{"formula": "LaPd₂Au", "sg": "R3̄m, no. 166", "xc": "LDA", "mean density of states in a window of roughly ±0.2 eV centred on EF [states/eV per atom]": 0.412, "mean Fermi speed [10⁵ m/s]": 6.361}
{"formula": "ZrAlSb2", "sg": "Amm2", "xc": "HSE06", "mean density of states in a window of roughly ±0.2 eV centred on EF [states/eV per atom]": 0.238, "mean Fermi speed [10⁵ m/s]": 7.937}
{"formula": "MoPd₃Zn₂", "sg": "P4/mmm, no. 123", "xc": "optB86b-vdW", "mean density of states in a window of roughly ±0.2 eV centred on EF [states/eV per atom]": 0.504}
{"formula": "beryllium (Be)", "sg": "P6₃/mmc, no. 194", "xc": "PBEsol", "mean density of states in a window of roughly ±0.2 eV centred on EF [states/eV per atom]": 0.069, "Drude ħω_p (rms average over x, y and z) [eV]": 5.728, "bare in-plane plasma frequency ωp,ab [eV]": 6.086, "ħω_p,c [eV]": 4.935, "orientation-averaged ρλ product [10⁻¹⁶ Ω m²]": 18.89, "in-plane ρλ product [10⁻¹⁶ Ω m²]": 17.22}
{"formula": "Ta₂TiN₃", "sg": "Cm, no. 8", "xc": "HSE06", "mean density of states in a window of roughly ±0.2 eV centred on EF [states/eV per atom]": 0.466}
{"formula": "NbMo3", "sg": "Fm-3m", "xc": "MS0", "mean density of states in a window of roughly ±0.2 eV centred on EF [states/eV per atom]": 0.529, "mean Fermi speed [10⁵ m/s]": 7.004}
{"formula": "zirconium disilicide (ZrSi₂)", "sg": "Cmcm, no. 63", "case": "+1.5% [100] uniaxial strain", "xc": "MS-B86bl", "mean density of states in a window of roughly ±0.2 eV centred on EF [states/eV per atom]": 0.246, "strain energy per atom [meV/atom]": 2.270, "uniaxial normal stress (compression negative) [GPa]": 2.933}
{"formula": "Y₃Sc₃CuSi₂", "sg": "P6̄2m, no. 189", "xc": "HSE12", "mean density of states in a window of roughly ±0.2 eV centred on EF [states/eV per atom]": 0.951}
{"formula": "Ti₂Ru₃Al", "sg": "P4/mmm, no. 123", "xc": "mBEEF", "mean density of states in a window of roughly ±0.2 eV centred on EF [states/eV per atom]": 0.388}
{"formula": "FeOsRhGe", "sg": "F4̄3m, no. 216", "xc": "PBEsol+SOC", "mean density of states in a window of roughly ±0.2 eV centred on EF [states/eV per atom]": 0.846, "maximum local spin moment [μ_B]": 2.924, "magnitude of the largest atomic orbital magnetic moment [μ_B]": 0.094}
{"formula": "VNi2Al3", "sg": "P4/mmm", "xc": "HSE03+SOC", "mean density of states in a window of roughly ±0.2 eV centred on EF [states/eV per atom]": 0.333}
{"formula": "TiNiSi4", "sg": "P4/mmm", "case": "+1.6% biaxial strain in the (100) plane, other dimensions held", "xc": "PBEsol", "mean density of states in a window of roughly ±0.2 eV centred on EF [states/eV per atom]": 0.369, "Drude ħω_p (rms average over x, y and z) [eV]": 4.045, "orientation-averaged ρλ product [10⁻¹⁶ Ω m²]": 15.87, "strain energy per atom [meV/atom]": 7.960, "average in-plane stress (tensile positive) [GPa]": 5.350}
{"formula": "MgFeNi₂C", "sg": "P4/mmm, no. 123", "case": "-0.5% [100] uniaxial strain", "xc": "PBEsol+SOC", "mean density of states in a window of roughly ±0.2 eV centred on EF [states/eV per atom]": 0.495, "maximum local spin moment [μ_B]": 0.381, "magnitude of the largest atomic orbital magnetic moment [μ_B]": 0.036}
{"formula": "Hf₃Se₄Te₂", "sg": "C2/m, no. 12", "case": "-4.5% (100) biaxial strain", "xc": "rVV10", "mean density of states in a window of roughly ±0.2 eV centred on EF [states/eV per atom]": 0.195, "strain energy per atom [meV/atom]": 23.13, "average in-plane stress (tensile positive) [GPa]": -2.395}
{"formula": "L12 MnZn3", "sg": "Pm-3m", "xc": "r²SCAN", "remark": "not the ground state", "mean density of states in a window of roughly ±0.2 eV centred on EF [states/eV per atom]": 0.471, "mean Fermi speed [10⁵ m/s]": 6.707, "spin polarisation in the vicinity of the Fermi level [%]": -43.98, "maximum local spin moment [μ_B]": 3.640, "experiment": "MnZn3 (α): ordered moment 2.5 μB (for Mn, neutron diffraction)"}
{"formula": "LaCu2Zn2", "sg": "I4/mmm", "case": "+2% biaxial strain in the (110) plane", "xc": "HSE06", "mean density of states in a window of roughly ±0.2 eV centred on EF [states/eV per atom]": 0.503, "strain energy per atom [meV/atom]": 1.530, "average in-plane stress (tensile positive) [GPa]": 1.181}
{"formula": "CSi₂Ge₃", "sg": "Imm2, no. 44", "xc": "PBEsol", "mean density of states in a window of roughly ±0.2 eV centred on EF [states/eV per atom]": 0.051, "Voigt–Reuss–Hill shear modulus [GPa]": 69.24, "E_Hill [GPa]": 168.7, "Voigt-Reuss-Hill Poisson ratio ν_VRH": 0.218, "Vickers hardness predicted by an empirical model [GPa]": 10.46, "longitudinal acoustic velocity (polycrystalline average) [km s⁻¹]": 6.565}
{"formula": "CuSn2", "sg": "I4/mcm", "xc": "WC", "mean density of states in a window of roughly ±0.2 eV centred on EF [states/eV per atom]": 0.403}
{"formula": "WVS3Se", "sg": "P3m1", "xc": "PBEsol+SOC", "mean density of states in a window of roughly ±0.2 eV centred on EF [states/eV per atom]": 0.375, "maximum local spin moment [μ_B]": 0.663, "magnitude of the largest atomic orbital magnetic moment [μ_B]": 0.003}
{"formula": "Ca₄La₂AlInO₂", "sg": "I4/mmm, no. 139", "xc": "HSE06", "mean density of states in a window of roughly ±0.2 eV centred on EF [states/eV per atom]": 0.130}
{"formula": "RbSrMg4", "sg": "F-43m", "xc": "LDA", "remark": "doubtful", "mean density of states in a window of roughly ±0.2 eV centred on EF [states/eV per atom]": 0.803}
{"formula": "BeSnGe₂P₄", "sg": "I4̄, no. 82", "xc": "r2SCAN+D3(BJ)", "mean density of states in a window of roughly ±0.2 eV centred on EF [states/eV per atom]": 0.468}
{"formula": "CdRhF₆", "sg": "R3̄, no. 148", "case": "at the lattice parameters of HgRhF₆", "xc": "vdW-DF-C09", "mean density of states in a window of roughly ±0.2 eV centred on EF [states/eV per atom]": 0.851, "spin polarisation in the vicinity of the Fermi level [%]": -95.16, "maximum local spin moment [μ_B]": 0.637}
{"formula": "VNi₂Si₂", "sg": "I4/mmm, no. 139", "xc": "BLYP", "mean density of states in a window of roughly ±0.2 eV centred on EF [states/eV per atom]": 0.531, "spin polarisation in the vicinity of the Fermi level [%]": -43.22, "maximum local spin moment [μ_B]": 0.947}
{"formula": "merenskyite (palladium ditelluride)", "case": "-1.5% [0001] uniaxial strain", "xc": "LDA (VWN)", "mean density of states in a window of roughly ±0.2 eV centred on EF [states/eV per atom]": 0.490, "mean Fermi speed [10⁵ m/s]": 6.389}
{"formula": "TiAu₄Al₃", "sg": "P4/mmm, no. 123", "xc": "r2SCAN+SOC", "mean density of states in a window of roughly ±0.2 eV centred on EF [states/eV per atom]": 0.311}
{"formula": "W₃Fe", "sg": "Cmmm, no. 65", "xc": "PBEsol", "mean density of states in a window of roughly ±0.2 eV centred on EF [states/eV per atom]": 0.692, "mean Fermi speed [10⁵ m/s]": 4.831, "spin polarisation in the vicinity of the Fermi level [%]": -4.80, "Voigt–Reuss–Hill shear modulus [GPa]": 130.8, "E_Hill [GPa]": 340.1, "maximum local spin moment [μ_B]": 1.982}
{"formula": "AuAgSn", "sg": "P4/nmm, no. 129", "xc": "r2SCAN+SOC", "mean density of states in a window of roughly ±0.2 eV centred on EF [states/eV per atom]": 0.325}
{"formula": "TaAgGa", "sg": "P4/nmm, no. 129", "case": "at the lattice parameters of VAgGa", "xc": "HSE06", "mean density of states in a window of roughly ±0.2 eV centred on EF [states/eV per atom]": 0.396}
{"formula": "CuGe₂Te₃", "sg": "Imm2, no. 44", "xc": "HSE06", "mean density of states in a window of roughly ±0.2 eV centred on EF [states/eV per atom]": 0.262}
{"formula": "ScTa₃", "sg": "P6₃/mmc, no. 194", "xc": "BEEF-vdW", "mean density of states in a window of roughly ±0.2 eV centred on EF [states/eV per atom]": 1.214}
{"formula": "platinum (Pt)", "xc": "SCAN", "mean density of states in a window of roughly ±0.2 eV centred on EF [states/eV per atom]": 1.610, "mean Fermi speed [10⁵ m/s]": 4.750, "Drude ħω_p (rms average over x, y and z) [eV]": 9.318, "orientation-averaged ρλ product [10⁻¹⁶ Ω m²]": 3.463, "experiment": "plasma energy 6.6 eV (300 K, infrared Drude fit)"}